First-principles data

compound & symmetry & theory & result \\
\hline
Sc18Mo2TeO36 & P-3 & r²SCANh & formation energy per atom -3.5 eV atom⁻¹ \\
ZnPSeS2 & No. 12 & r²SCAN+D4 & shear modulus μ 17 GPa; Young's modulus 44 GPa \\
Sb4Se3S3 & Pmc21 & r²SCAN+rVV10 & shear modulus μ 16 GPa; Young's modulus 42 GPa \\
Cu2Ba3O5 & No. 71 & r2SCAN & shear modulus μ 47 GPa; Young's modulus 120 GPa \\